trigonal InGaSSe in No. 156, (0001) plane strained biaxially by -2.4% / LDA / calculated E_gap 0.9 eV
VMoO5 in P4/n, +2.4% biaxial strain in the (001) plane, other dimensions held / LDA / calculated E_gap 0.0 eV; vs measured: unstrained VMoO5 (P4/n): optical gap = 0.9 eV (direct allowed plot, lower of two edges, photoacoustic spectroscopy)